## Si dangling bond with two Ge back bonds and one Si back bond near the interface between a HfO₂/SiO₂ stack and Si₀.₇₅Ge₀.₂₅(001) strained to the Si lattice constant, 0.6 Å into the Si₀.₇₅Ge₀.₂₅ from interface 4, lower (001) face of Si₀.₇₅Ge₀.₂₅ against SiO₂
HISS results
remark: one site in one model; shallow levels aren't counted
charge state with minimum formation energy at the Si₀.₇₅Ge₀.₂₅ VBM: 0.00 e
stable charge state for the Fermi level at the Si₀.₇₅Ge₀.₂₅ conduction band minimum: -1 e

## H interstitial at the SiO₂/Si₀.₇₅Ge₀.₂₅(001) interface (Si₀.₇₅Ge₀.₂₅ strained to Si), interface 1, 8.3 Å into the Si₀.₇₅Ge₀.₂₅, charge-dependent bonding: 1 Ge + 1 Si (q = +1), 1 Si (q = -1)
HISS results
remark: one site in one model; shallow levels aren't counted
charge state with minimum formation energy at the Si₀.₇₅Ge₀.₂₅ VBM: 1 e
stable charge state for the Fermi level at the Si₀.₇₅Ge₀.₂₅ conduction band minimum: -1 e